{"formula": "Al2La", "sg": "No. 227", "case": "point defect V_Al", "xc": "r²SCAN", "remark": "this method missed its lab check on diffusion in compounds", "migration energy [eV]": 0.93, "activation enthalpy of diffusion, ΔH_f + ΔH_m, at stoichiometry and 300 °C [eV]": 2.31}
{"formula": "gaseous In(tfac)", "case": "tfac: trifluoroacetylacetonato", "xc": "PBE0-D3(BJ)", "molecular dipole moment [D]": 3.00, "highest occupied molecular orbital (HOMO) energy [eV]": -7.09, "theoretical HOMO-LUMO energy gap [eV]": 5.18, "zero point energy [kJ mol⁻¹]": 233.6, "standard-state entropy at 298 K [J/(mol K)]": 456, "ω of the strongest IR band (harmonic) [cm-1]": 1682}